cubic Pd2AgTe4 (Fd-3m), Bi-for-Ag substitution (BiAg), substituted fraction x = 1/8 / PET-MAD-S 1.6 (machine-learned potential) / substitution energy: 0.83 eV
cubic ZnAl5S8 (F-43m), Se-for-S substitution (SeS) (next to 3 Al and 1 Zn), substituted fraction x = 1/32 / r²SCAN / substitution energy: 0.61 eV
wurtzite-stannite MgCu2SiS4, Pb-for-Si substitution (PbSi), substituted fraction x = 1/4 / r2SCAN+rVV10 / substitution energy: 2.21 eV
tetragonal Pt5Au (P4/mmm), Ni-for-Pt substitution (NiPt) (site 3 of 3), substituted fraction x = 1/20 / PET-OMat-S (machine-learned potential) / substitution energy: -0.22 eV
cubic V7Ge (Pm-3), Sn-for-Ge substitution (Sn_Ge), substituted fraction x = 1/4 / PET-OMat-S (machine-learned potential) / substitution energy: 1.17 eV
Heusler Co2MnGa, Zn-for-Co substitution (ZnCo), substituted fraction x = 1/16 / GGA-PBEsol / substitution energy: 0.89 eV
rhombohedral Zn2GeO4, Ga-for-Ge substitution (GaGe), substituted fraction x = 1/6 / GGA-PBEsol / substitution energy: 1.90 eV
A15 Mo3Ir, Pd-for-Ir substitution (PdIr), substituted fraction x = 1/8 / HSE / substitution energy: 0.87 eV
hexagonal Mg4IrPtSn2 (P-6m2), Mn-for-Ir substitution (MnIr), substituted fraction x = 1/4 / PET-OMat-S (machine-learned potential) / substitution energy: 2.04 eV
tetragonal Mg3NbIr4 (P4/mmm), Sn-for-Mg substitution (SnMg) (site 3 of 3), substituted fraction x = 1/12 / GGA-PBEsol / substitution energy: -0.14 eV
CaPd2GeSi (I4mm), Sn substituting for Si, 1 in 5 / GGA-PBEsol / substitution energy: 0.57 eV
Ba2Zn3In2 (C2/m), Al substituting for Zn (4-fold site), 1 in 12 / r2SCAN+SOC (remark: doubtful: it includes the strain energy of another functional's geometry) / substitution energy: -0.07 eV
trigonal HfTiSe2Te2 (P3m1), Sb-for-Te substitution (SbTe) (site 1 of 4), substituted fraction x = 1/12 / SCAN+rVV10 (remark: doubtful: it includes the strain energy of another functional's geometry) / substitution energy: 1.30 eV
orthorhombic AgCu2PS4 (Pmn2_1), Ni-for-Ag substitution (NiAg), substituted fraction x = 1/4 / MACE-MPA-0 (machine-learned potential) / substitution energy: 0.31 eV
hcp Mg (P6_3/mmc), substitutional Ag impurity (AgMg), substituted fraction x = 1/36 / r2SCAN+D3(BJ) (remark: doubtful: it includes the strain energy of another functional's geometry) / substitution energy: -0.23 eV
tetragonal GdMnSi (P4/nmm), Ge-for-Si substitution (GeSi), substituted fraction x = 1/8 / HSE (remark: doubtful: it includes the strain energy of another functional's geometry) / substitution energy: -0.20 eV
Chevrel-phase Mo3Te4, N-for-Te substitution (NTe) (3-fold site), substituted fraction x = 1/16 / BLYP (remark: doubtful: it includes the strain energy of another functional's geometry) / substitution energy: 0.43 eV
half-Heusler ZrRuSb, Si-for-Sb substitution (SiSb), substituted fraction x = 1/8 / r²SCAN / substitution energy: 1.00 eV
TiAl3-type Pd3In (I4/mmm), Ni substituting for Pd (site 1 of 2), 1 in 24 / GGA-PBEsol / substitution energy: 0.56 eV
Hf2SnS5Se (P3m1), Br substituting for Se, 1 in 4 / vdW-DF2 (remark: doubtful: it includes the strain energy of another functional's geometry) / substitution energy: -0.06 eV
Al6P2As3Sb (P3m1), Ge substituting for As (site 3 of 3), 1 in 9 / SOGGA / substitution energy: 1.39 eV
orthorhombic Sn3Ge8Si (Pmm2), In-for-Sn substitution (InSn) (next to 2 Si and 2 Sn), substituted fraction x = 1/12 / GGA-PBEsol / substitution energy: 0.11 eV
tetragonal AgCuIn2Se4 (I-42m), Sb-for-Se substitution (SbSe), substituted fraction x = 1/16 / r2SCAN+SOC (remark: doubtful: it includes the strain energy of another functional's geometry) / substitution energy: 1.46 eV
rhombohedral W3Mo3RuIr (R3), Cu-for-Ir substitution (CuIr), substituted fraction x = 1/4 / r²SCAN / substitution energy: 1.24 eV
monoclinic SnPtS3Se (C2/m), Bi-for-Pt substitution (BiPt), substituted fraction x = 1/8 / DFT-LDA (remark: doubtful: it includes the strain energy of another functional's geometry) / substitution energy: 1.13 eV
orthorhombic NiGa2O4 (Imma), P-for-O substitution (PO) (next to 3 Ga and 1 Ni), substituted fraction x = 1/16 / r2SCAN+rVV10 (remark: not the ground state) / substitution energy: 6.20 eV
SrBi2O6 (P-31m), Ti substituting for Bi, 1 in 6 / GGA-PBEsol / substitution energy: -4.62 eV
Cd7Se3Te4 (R3m), S substituting for Te (site 1 of 4), 1 in 12 / r²SCAN / substitution energy: -0.49 eV
orthorhombic Cd3HgSe4 (Pmn2_1), Tl-for-Hg substitution (TlHg), substituted fraction x = 1/4 / DFT-LDA (remark: doubtful: it includes the strain energy of another functional's geometry) / substitution energy: 0.51 eV
GaAl3PAs3 (Amm2), Pb substituting for Al (next to 4 As), 1 in 18 / HSE (remark: doubtful: it includes the strain energy of another functional's geometry) / substitution energy: 2.79 eV
D022 NbAl3, Rh-for-Nb substitution (RhNb), substituted fraction x = 1/9 / PET-OMat-S (machine-learned potential) / substitution energy: 0.20 eV
rhombohedral Fr3K2AgSb2 (R-3m), Te-for-Sb substitution (TeSb), substituted fraction x = 1/8 / BEEF-vdW (remark: doubtful: it includes the strain energy of another functional's geometry) / substitution energy: -0.41 eV